First-principles data

Task: estimate the transition-state theory on RPBE//r²SCAN+rVV10 result for the etch step CF4(g) → CF3 (on 1 Si) + F (on 1 Si), with the surface's Si-Si parted (CF4 breaking its C-F bond) on bare silicon (111) surface, 2×2 adatom–rest-atom reconstruction (A = 1.54 nm² per surface cell) (remark: not checked against measurements; a spin crossing wasn't calculated).
Answer: lg(r/s⁻¹) per free surface site at 25 °C, starting from the gas at a pressure of 1 Torr -25.9, lg(r/s⁻¹) per free surface site at 250 °C, starting from the gas at a pressure of 1 Torr -13.4 and lg(r/s⁻¹) per free surface site at 600 °C, starting from the gas at a pressure of 1 Torr -6.5

Q: What does transition-state theory on HSE06-D3(BJ)//r²SCAN+rVV10 with a CCSD(T) cluster correction give for the etch step (*Ge)2(*GeH)Ge• + CH3Cl(g) → (*Ge)2(*GeH)GeCl + CH3(g) (the dangling bond taking Cl from CH3Cl) on H-terminated Ge(100)-(2×1) (one H per dimer atom) (1.28 nm² slab model) (remark: this method missed its lab check on barriers; semilocal DFT tends to lower or remove radicals' barriers)?
A: The log10 of the rate of passage through the TS in s⁻¹ per free site from the gas-phase reactant at 1 Torr and 25 °C is -5.0, the log10 of the rate of passage through the TS in s⁻¹ per free site from the gas-phase reactant at 1 Torr and 250 °C is -1.3, the log10 of the rate of passage through the TS in s⁻¹ per free site from the gas-phase reactant at 1 Torr and 600 °C is 1.0, the log₁₀ of the surface reaction rate constant k (s⁻¹) from the adsorbed state at 25 °C is 0.5, the log₁₀ of the surface reaction rate constant k (s⁻¹) from the adsorbed state at 250 °C is 5.7 and the log₁₀ of the surface reaction rate constant k (s⁻¹) from the adsorbed state at 600 °C is 8.6.

Task: estimate the transition-state theory on HSE06-D3(BJ)//r²SCAN+rVV10 with a ωB97M-V cluster correction result for the etch step (*O)SiF3 + HF(g) → *OH + SiF4(g) (HF breaking the last Si-O back bond; once the site has reacted with 3 HF) on bare α-quartz SiO2(0001), closed by siloxane bridges (1.44 nm² cell) (remark: r2SCAN+rVV10 missed its lab check on barriers).
Answer: log10 of the rate of passage through the TS in s⁻¹ per free site from the gas-phase reactant at 1 Torr and 25 °C -11.2, log10 of the rate of passage through the TS in s⁻¹ per free site from the gas-phase reactant at 1 Torr and 250 °C -5.5, log10 of the rate of passage through the TS in s⁻¹ per free site from the gas-phase reactant at 1 Torr and 600 °C -2.4, log₁₀ of the surface reaction rate constant k (s⁻¹) from the adsorbed state at 25 °C -4.4 and log₁₀ of the surface reaction rate constant k (s⁻¹) from the adsorbed state at 250 °C 2.7

Task: estimate the transition-state theory on r²SCAN+rVV10 result for the ligand transfer F* + SiH2Cl2 → Cl* + SiH2FCl, which hands Cl to a top Zn atom (originally bonded to 4 F and 1 O) on fluorinated wurtzite ZnO(10-10), with 11.9 F per nm² (1.34 nm² cell) (remark: this method missed its lab check on barriers; the surface is metastable, as it has a lower form).
Answer: lg(r/s⁻¹) per free surface site at 150 °C, starting from the gas at a pressure of 1 Torr 1.4, lg(r/s⁻¹) per free surface site at 250 °C, starting from the gas at a pressure of 1 Torr 1.3, lg(r/s⁻¹) per free surface site at 350 °C, starting from the gas at a pressure of 1 Torr 1.3, log10 k (k in s⁻¹) at 150 °C, starting from the adsorbed state 6.4, log10 k (k in s⁻¹) at 250 °C, starting from the adsorbed state 7.4 and log10 k (k in s⁻¹) at 350 °C, starting from the adsorbed state 8.1